Calculated properties

[r²SCAN] additional Cl atom in a-W4N, cell average, transition state limiting the easiest long-range path (remark: a learned potential made the glass): distance from Cl to the nearest host atom = 2.29 Å, coordination number of Cl = 6